Computed values

Crystal & Space group & Method & Volume [Å^3/atom] \\
\hline
cubic In$_2$O & #224 & DFT (PBE) & 22.4 \\